{"formula": "ordered Sc0.5Al1.5YN3", "sg": "No. 156", "xc": "DFT (r2SCAN)", "volume per atom [A^3/atom]": 14}
{"formula": "Al2SiO5", "sg": "No. 58", "xc": "DFT (r2SCAN)", "calculated smallest direct gap [eV]": 5.657, "experiment": "band gap 9.2 eV (andalusite, 300 K, normal-incidence specular reflectance)"}
{"formula": "HfAl2SrO6", "sg": "No. 121", "case": "keeping the BaAl2HfO6 lattice", "xc": "DFT (r2SCAN)", "effective mass of electrons [m_0]": 1.24}
{"formula": "NbLi4O4", "sg": "No. 87", "case": "ε_biax = +0.5% in the (001) plane", "xc": "PET-OMAD-S (machine-learned potential)", "volume per atom [A^3/atom]": 11}
{"formula": "HfZrO4", "sg": "Pc", "case": "-0.8% biaxial strain in the (001) plane", "xc": "DFT (PBEsol)", "lattice parameter a [Å]": 5.015, "cell parameter along the b axis [Å]": 4.993, "c-axis lattice parameter [Å]": 5.272, "density [g cm⁻³]": 8.394, "mean nearest-neighbour distance [Å]": 2.055, "shortest Zr–X distance (X in the first shell) [Å]": 2.024}
{"formula": "Al2NiTi", "sg": "No. 225", "xc": "DFT (r2SCAN)", "remark": "doubtful", "volume per atom [A^3/atom]": 14}
{"formula": "SrTiO2Se", "sg": "Pmm2", "xc": "SevenNet-0 (machine-learned potential)", "minimum optical phonon frequency ω_min at the Γ point (imaginary modes negative) [cm⁻¹]": -115.8}
{"formula": "ordered Ta0.5Nb0.5W", "sg": "No. 10", "case": "[100] axis strained uniaxially by -3%", "xc": "SCAN", "N(E) within ~0.2 eV of E_F [states/eV per atom]": 0.626}
{"formula": "NaLaO2", "sg": "No. 166", "case": "keeping the LaCuO2 lattice", "xc": "DFT (PBEsol)", "mean nearest-neighbour distance [Å]": 2.055, "avg. NN distance at the Na site (2 neighbors) [Å]": 1.950}
{"formula": "MnZn", "sg": "Pm-3m", "xc": "DFT (PBEsol)", "K_0 [GPa]": 143}
{"formula": "rutile NiF2", "xc": "DFT (PBE)", "remark": "not the ground state", "density [g cm⁻³]": 4.642, "mean nearest-neighbour distance [Å]": 2.026, "lattice parameter a [Å]": 4.707, "c-axis lattice parameter [Å]": 3.122, "avg. NN distance at the Ni site (6 neighbors) [Å]": 2.031, "experiment": "density 4.72 g/cm³ (pycnometry in benzene), a = 4.65, c = 3.083 Å (rutile)"}
{"formula": "Co4Fe", "sg": "No. 139", "case": "[100] axis strained uniaxially by +1%", "xc": "DFT (PBEsol)", "net spin moment [μB per atom]": 1.8, "experiment": "unstrained Fe0.2Co0.8 (alloy): saturation moment per atom 1.95 μB"}